At the r²SCAN level, Sn5GeSi5C (space group Cm, no. 8) shows a calculated band gap of 0.00 eV.